{"compound": "rhombohedral CuSiPS", "space_group": "R3m, rhombohedral", "method": "PET-OMAD-S (machine-learned potential)", "bulk modulus [GPa]": 97}
{"compound": "tetragonal ZnRb2O2", "space_group": "I4/mmm, tetragonal", "method": "DFT-PBEsol", "remark": "without LO-TO splitting", "highest zone-center phonon [cm-1]": 755}
{"compound": "cubic Ga3TiPt4Ge4", "space_group": "P-43m, cubic", "method": "DFT-HSE06", "formation energy [eV/atom]": -0.65}
{"compound": "SbTe5", "space_group": "P2/m", "method": "DFT-r2SCAN", "volume [Å³/atom]": 33.4}
{"compound": "cubic YCd2", "space_group": "Fd-3m, cubic", "system": "on the lattice of Mg2Y", "method": "mBEEF", "density of states within about 0.2 eV of the Fermi level [states/eV per atom]": 0.831}
{"compound": "BaLa2ZnS5", "space_group": "I4/mcm", "method": "B3LYP", "calculated band gap [eV]": 2.83}
{"compound": "Ba2Al3Si", "space_group": "P-6m2", "method": "DFT-PBEsol", "volume [Å³/atom]": 28.6}
{"compound": "orthorhombic Al4NAs3", "space_group": "Amm2, orthorhombic", "system": "+0.5% biaxial strain in the (001) plane", "method": "mBEEF", "energy relative to the unstrained cell [meV/atom]": 0.342, "mean in-plane stress, positive in tension [GPa]": 0.644}
{"compound": "monoclinic CdPbMgO2ICl", "space_group": "Cm, monoclinic", "method": "DFT-r2SCAN", "formation energy [eV/atom]": -1.57}
{"compound": "PtPd2", "space_group": "P-3m1", "system": "+1% biaxial strain in the (0001) plane", "method": "DFT-r2SCAN", "lattice constant a [Å]": 2.789, "lattice constant c [Å]": 6.745, "density [g/cm³]": 14.91, "mean distance to the nearest neighbour [Å]": 2.756, "shortest distance from Pd to its first shell of neighbours [Å]": 2.746, "longest distance from Pd to its first shell of neighbours [Å]": 2.789}
{"compound": "monoclinic Pb2SnCa3Se6", "space_group": "C2/m, monoclinic", "method": "rev-vdW-DF2", "formation energy [eV/atom]": -1.31}
{"compound": "monoclinic TiZrSe4", "space_group": "C2/m, monoclinic", "method": "RPA@r2SCAN", "formation energy [eV/atom]": -1.33}
{"compound": "monoclinic NbTaLu2Se8", "space_group": "P2, monoclinic", "method": "DFT-PBEsol", "formation energy [eV/atom]": -1.03}
{"compound": "trigonal Hg2Pt3", "space_group": "P-3m1, trigonal", "method": "SevenNet-l3i5 (machine-learned potential)", "remark": "without LO-TO splitting", "highest zone-center phonon [cm-1]": 136}
{"compound": "orthorhombic SbNbO4", "space_group": "Cmc21, orthorhombic", "system": "+1.6% biaxial strain in the (001) plane, other dimensions held", "method": "DFT-HSE06", "remark": "without LO-TO splitting", "highest zone-center phonon [cm-1]": 893}
{"compound": "orthorhombic AlGaCuZr", "space_group": "Pmmm, orthorhombic", "method": "DFT (LDA)", "volume [Å³/atom]": 15.4}
{"compound": "Zn2SiO4-V", "space_group": "Imma, orthorhombic", "measured": "Zn2SiO4 (willemite, R-3): band gap = 5.4 eV", "method": "r2SCANh", "calculated smallest direct gap [eV]": 4.106}
{"compound": "orthorhombic Mo9W2Nb", "space_group": "Immm, orthorhombic", "system": "+1.5% biaxial strain in the (010) plane, other dimensions held", "method": "DFT-r2SCAN", "density of states within about 0.4 eV of the Fermi level [states/eV per atom]": 0.544, "energy relative to the unstrained cell [meV/atom]": 13.38, "mean in-plane stress, positive in tension [GPa]": 8.692}
{"compound": "Hf2NbN3", "space_group": "Immm", "method": "r2SCAN+SOC", "density of states within about 0.2 eV of the Fermi level [states/eV per atom]": 0.290}
{"compound": "tetragonal KP3", "space_group": "I4/mcm, tetragonal", "method": "DFT (LDA)", "remark": "doubtful: it includes the strain energy of another functional's geometry", "formation energy [eV/atom]": 0.17}
{"compound": "Cr3Si-type PtTi3", "system": "+4.5% shear strain between [001] and [110]", "method": "TM", "density of states within about 0.2 eV of the Fermi level [states/eV per atom]": 1.199, "energy relative to the unstrained cell [meV/atom]": 5.236, "shear stress [GPa]": 2.584}
{"compound": "trigonal BiSbSSe2", "space_group": "P3m1, trigonal", "method": "rVV10", "elastic constant C44 [GPa]": 8.60, "Poisson's ratio (Hill average)": 0.311}
{"compound": "tetragonal Al2InScN4", "space_group": "I-4, tetragonal", "method": "MS1", "hole mass (harmonic mean over directions) [m_e]": 1.543}
{"compound": "orthorhombic AlGaBP3", "space_group": "Imm2, orthorhombic", "method": "DFT (LDA)", "remark": "doubtful: it includes the strain energy of another functional's geometry", "formation energy [eV/atom]": -0.27}
{"compound": "NaLiSc2Te4", "space_group": "I-4", "method": "DFT-PBEsol", "lowest optical phonon at the zone centre (negative if imaginary) [cm⁻¹]": 33.76, "mean electronic relative permittivity": 5.666, "long-wavelength refractive index (mean over directions)": 2.380, "birefringence (extraordinary less ordinary index)": 0.027}
{"compound": "KLa2NbO6", "space_group": "C2/m", "system": "-1.5% biaxial strain in the (010) plane", "method": "PET-OMat-S (machine-learned potential)", "remark": "without LO-TO splitting", "highest zone-center phonon [cm-1]": 775}
{"compound": "In4P2AsSb", "space_group": "P3m1", "system": "-2% biaxial strain in the (0001) plane", "method": "DFT-r2SCAN", "lattice constant a [Å]": 4.228, "lattice constant c [Å]": 14.39, "density [g/cm³]": 5.350, "mean distance to the nearest neighbour [Å]": 2.602, "shortest distance from Sb to its first shell of neighbours [Å]": 2.724, "longest distance from Sb to its first shell of neighbours [Å]": 2.824}
{"compound": "tetragonal InCr2", "space_group": "I4/mmm, tetragonal", "method": "DFT-r2SCAN", "density of states within about 0.2 eV of the Fermi level [states/eV per atom]": 0.773, "mean Fermi velocity [10⁵ m/s]": 3.381}
{"compound": "trigonal Zn2MgSe3", "space_group": "P31m, trigonal", "method": "DFT-r2SCAN", "formation energy [eV/atom]": -1.04}
{"compound": "orthorhombic In3BP3Sb", "space_group": "Amm2, orthorhombic", "method": "PET-MAD-S 1.6 (machine-learned potential)", "remark": "without LO-TO splitting", "highest zone-center phonon [cm-1]": 584}
{"compound": "triclinic BaB2SiTe6", "space_group": "P1, triclinic", "system": "on the lattice of BaB2SiSe6", "method": "PET-MAD-S 1.6 (machine-learned potential)", "lowest optical phonon at the zone centre (negative if imaginary) [cm⁻¹]": 69.73}
{"compound": "cubic VMo2Ti", "space_group": "F-43m, cubic", "method": "OFR2", "density of states within about 0.2 eV of the Fermi level [states/eV per atom]": 1.316, "mean Fermi velocity [10⁵ m/s]": 4.280}